Calculated properties

## CH3COOH adsorbed on bare Pt(111), adsorbed as the whole molecule, 0.94 per square nanometre
r²SCAN+rVV10 results
shortest O-Pt bond length between adsorbate and surface: 2.16 angstrom
largest Δr(C–O) upon adsorption: -0.051 angstrom
largest Δr(O–H) upon adsorption: 0.033 angstrom
largest C-C bond length change, adsorbed minus free molecule: -0.006 angstrom